Simulation summary

AlSbO3 (space group Pcca)
functional: r²SCAN+rVV10
volumetric mass density: 5.18 g/cc
atomisation energy per atom: 5.34 eV per atom

cristobalite-type NOP (space group #24)
functional: r²SCAN
volumetric mass density: 2.72 g/cc
formation energy with respect to competing phases: -56 meV atom⁻¹
atomisation energy per atom: 4.96 eV per atom

Nb2O5V (space group #29)
functional: r²SCAN+U
volumetric mass density: 5.71 g/cc
formation energy with respect to competing phases: -8 meV atom⁻¹

CMo2Nb3 (space group #11), spin-restricted
functional: r²SCAN
volumetric mass density: 8.70 g/cc
atomisation energy per atom: 6.60 eV per atom
Fermi-level density of states: 0.571 per eV per atom

Bi9Li26Mg (space group #193)
functional: r²SCAN+rVV10
volumetric mass density: 4.58 g/cc
formation energy with respect to competing phases: 28 meV atom⁻¹
atomisation energy per atom: 2.44 eV per atom
Fermi-level density of states: 0.14 per eV per atom

Ba2Sm2MnFe2ScO11 (space group P21)
functional: r²SCAN
volumetric mass density: 6.47 g/cc
formation energy with respect to competing phases: 46 meV atom⁻¹

CsMnIrH6 (space group P6322)
functional: r²SCAN
volumetric mass density: 4.97 g/cc
formation energy with respect to competing phases: -36 meV atom⁻¹
atomisation energy per atom: 3.10 eV per atom

Fe2GaMn2O24Sr4Y4Zr3 (space group #9)
functional: r²SCAN
volumetric mass density: 5.64 g/cc
atomisation energy per atom: 6.26 eV per atom

ScNb3Fe8 (space group P-3m1)
functional: r²SCAN
volumetric mass density: 7.65 g/cc
formation energy with respect to competing phases: 10 meV atom⁻¹
atomisation energy per atom: 5.11 eV per atom
Fermi-level density of states: 0.81 per eV per atom

CuHfTaTe5 (space group #11)
functional: r²SCAN+rVV10
volumetric mass density: 7.86 g/cc
formation energy with respect to competing phases: 20 meV atom⁻¹
atomisation energy per atom: 4.52 eV per atom
Fermi-level density of states: 0.17 per eV per atom

PtS4Sc2 (space group #71)
functional: r²SCAN+rVV10
volumetric mass density: 4.87 g/cc
formation energy with respect to competing phases: 216 meV atom⁻¹
atomisation energy per atom: 5.35 eV per atom
Fermi-level density of states: 0.22 per eV per atom

2H-S2V
functional: r²SCAN+rVV10
volumetric mass density: 3.62 g/cc
formation energy with respect to competing phases: 14 meV atom⁻¹
atomisation energy per atom: 4.75 eV per atom

Mg3P4W (space group #2)
functional: r²SCAN+rVV10
volumetric mass density: 4.38 g/cc
formation energy with respect to competing phases: 163 meV atom⁻¹
atomisation energy per atom: 4.01 eV per atom
Fermi-level density of states: 0.16 per eV per atom

NaWSi2 (space group P21/c)
functional: r²SCAN
volumetric mass density: 6.00 g/cc
formation energy with respect to competing phases: 66 meV atom⁻¹
atomisation energy per atom: 4.76 eV per atom
Fermi-level density of states: 0.35 per eV per atom

NO3P2ScTh3 (space group #11)
functional: r²SCAN
volumetric mass density: 8.01 g/cc
formation energy with respect to competing phases: 22 meV atom⁻¹
atomisation energy per atom: 7.06 eV per atom

AlSe6Zr2 (space group #11)
functional: r²SCAN+rVV10
volumetric mass density: 5.08 g/cc
formation energy with respect to competing phases: 28 meV atom⁻¹
atomisation energy per atom: 4.86 eV per atom

Fe3TaSe5 (space group P-1)
functional: r²SCAN+rVV10
volumetric mass density: 6.42 g/cc
formation energy with respect to competing phases: 36 meV atom⁻¹
atomisation energy per atom: 4.60 eV per atom
Fermi-level density of states: 0.12 per eV per atom

Fe3Ge (space group #59)
functional: r²SCAN
volumetric mass density: 8.08 g/cc
atomisation energy per atom: 4.47 eV per atom
Fermi-level density of states: 0.471 per eV per atom

Ga2Li3Mn2Te7 (space group #5)
functional: r²SCAN
volumetric mass density: 4.54 g/cc
formation energy with respect to competing phases: 52 meV atom⁻¹
atomisation energy per atom: 3.01 eV per atom
Fermi-level density of states: 0.29 per eV per atom

NZr2 (space group #194), spin-restricted
functional: r²SCAN
volumetric mass density: 6.78 g/cc
atomisation energy per atom: 6.69 eV per atom
Fermi-level density of states: 0.305 per eV per atom

CuFFeO2 (space group #129)
functional: r²SCAN+U
volumetric mass density: 4.89 g/cc

FeGe4Ni3 (space group #6)
functional: r²SCAN
volumetric mass density: 8.12 g/cc
formation energy with respect to competing phases: 37 meV atom⁻¹
atomisation energy per atom: 4.44 eV per atom
Fermi-level density of states: 0.36 per eV per atom

ZrTa2Zn (space group P4mm)
functional: r²SCAN
volumetric mass density: 11.83 g/cc
formation energy with respect to competing phases: 11 meV atom⁻¹
atomisation energy per atom: 5.92 eV per atom
Fermi-level density of states: 0.72 per eV per atom

InAlSe2S (space group Cc)
functional: r²SCAN+rVV10
volumetric mass density: 4.40 g/cc
formation energy with respect to competing phases: 18 meV atom⁻¹
atomisation energy per atom: 3.88 eV per atom